formula; space group; system; method; remark; result
Mn3Ni2; P4/mmm; (110) surface, 7.8 Å film; GGA-PBEsol; doubtful; work function 4.67 eV
monoclinic SnSi10C; Pm; phosphorus substitutional on silicon (P(Si)) (site 10 of 10), substituted fraction x = 1/40; GGA-PBEsol; -; substitution energy -0.24 eV
monoclinic Pd4AgO8; C2/m; -; AM05; doubtful: it includes the strain energy of another functional's geometry; energy of formation -0.33 eV/atom
monoclinic TiNb3Al8; Cm; -; MACE-MPA-0 (machine-learned potential); -; energy of formation -0.38 eV/atom
PdZrWSe6; -; arsenic substitutional on selenium (As(Se)) (site 4 of 6) in a sheet, substituted fraction x = 1/18; GGA-PBEsol; -; substitution energy 0.72 eV
rhombohedral Ru5Ni; R32; (10-10) surface plane, 5.3 Å slab; GGA-PBEsol; -; surface energy 3.55 J/m2
TaRuCoZn; F-43m; neutral Ru vacancy, 32-atom cell; GGA-PBEsol; -; density of states within about 0.4 eV of the Fermi level 0.373 states/eV per atom
SrIn2N2; P63/mmc; -; GGA-PBEsol; -; "hole mass (harmonic mean over directions) 0.114 m_e; shear modulus (Hill average) 60.18 GPa; Young's modulus (Hill average) 149.9 GPa; elastic constant C11 189.8 GPa; elastic constant C12 51.72 GPa"
HfNH; F-43m; (110) surface, 5.2 Å film; sX-LDA; -; electron affinity 3.56 eV
Sc3AuIn2; P4/mmm; Sn substituting for In, 1 in 8; optB88-vdW; doubtful: it includes the strain energy of another functional's geometry; substitution energy -0.26 eV
monoclinic MgCd4HgTe6; Cm; neutral tellurium vacancy (V(Te)) (site 6 of 6), vs. pure elements, 36 atoms/cell; GGA-PBEsol; -; defect formation energy 1.98 eV
monoclinic CdInGaSe2Te2; C2; neutral gallium-on-indium antisite defect (Ga(In)), 35 atoms/cell; LC-ωPBE+SOC; -; "computed widest gap near the Fermi level 5.887 eV; computed gap between filled and empty levels 5.887 eV"
tetragonal silver aluminium oxide (AgAlO2); I-42d; (110) surface plane, 10.5 Å slab; HISS; -; ionization energy 7.30 eV
ScPtAg; P4/nmm; -; TM; -; density of states within about 0.2 eV of the Fermi level 0.536 states/eV per atom
monoclinic Sb6S4Te5; Cm; 2D slab, 2L; mBEEF; doubtful; electron affinity 4.52 eV
YPt4Ga2Al; R-3m; Zn substituting for Pt (4-fold site), 1 in 16; r²SCAN; -; density of states within about 0.4 eV of the Fermi level 0.293 states/eV per atom
monoclinic In2AlAs2Sb; Cm; (010) surface plane, 10.8 Å slab; DFT-LDA; doubtful: it includes the strain energy of another functional's geometry; surface energy 0.62 J/m2
HfNi2As2; P-3m1; (11-20) surface, 5.9 Å film; HISS; -; work function 4.76 eV
tetragonal ZrAuGa2; P4/mmm; neutral gallium vacancy (V(Ga)), vs. pure elements, 32 atoms/cell; HSE; doubtful: it includes the strain energy of another functional's geometry; defect formation energy 1.78 eV
monoclinic Ba4In2O; P2_1/m; sulfur substitutional on oxygen (S(O)), substituted fraction x = 1/4; r²SCAN; doubtful; substitution energy 1.90 eV
Fe5As; Cmmm; -; BEEF-vdW; -; "density of states within about 0.2 eV of the Fermi level 0.885 states/eV per atom; spin polarisation near the Fermi level -4.09 %; largest spin moment on one atom 2.373 μB"
Ca2Cu3NiAs4; P-4m2; Fe substituting for Cu (4-fold site), 1 in 12; r²SCAN; -; "density of states within about 0.4 eV of the Fermi level 0.381 states/eV per atom; spin polarisation near the Fermi level 2.84 %; net spin moment of the cell 3.35 μB; largest spin moment on one atom 2.890 μB"
Nb2CrMn; Fm-3m; (110) surface, 6.5 Å film; GGA-PBEsol; -; work function 4.62 eV
PtNi2Ga; I-4m2; (100) surface, 3.7 Å film; DFT-LDA; -; density of states within about 0.2 eV of the Fermi level 1.271 states/eV per atom
SrIr2CuGa4; R-3m; (11-20) surface, 6.3 Å film; GGA-PBEsol; -; surface energy 1.13 J/m2
triclinic RbSeO4F; P-1; -; GGA-PBEsol; -; mean electron mass 2.83 m_e
hexagonal Zr3CuAl3Si2; P-62m; -; optB88-vdW; -; density of states within about 0.2 eV of the Fermi level 0.372 states/eV per atom
TiMoSi3C5; P3m1; Bi substituting for Ti, 1 in 4; r²SCAN; -; "lattice constant a 3.136 Å; lattice constant c 13.67 Å; mean distance from the doped site to its 4 nearest neighbours 2.353 Å; change in volume per atom 2.111 %"
tetragonal Ta2WMo; P4mm; (110) surface plane, 6.8 Å slab; v2-sregTM; -; density of states within about 0.2 eV of the Fermi level 1.030 states/eV per atom
tetragonal Rb5CoTeO2; P4/mmm; -; HSE; -; "computed gap between filled and empty levels 1.869 eV; largest spin moment on one atom 1.939 μB"
LiAlSe2; I-42d; (110) surface, 6.2 Å film; HSE; -; "mean distance to the nearest neighbour 2.360 Å; distance between the film's outermost nuclei 4.654 Å; shortest distance between two atoms 2.241 Å"
triclinic Si6CSn4Ge; P1; -; GGA-PBEsol; -; "density of states within about 0.4 eV of the Fermi level 0.110 states/eV per atom; energy of mixing from Si6CGe5 and Si6CSn5 in the C2 structure 21.48 meV/atom"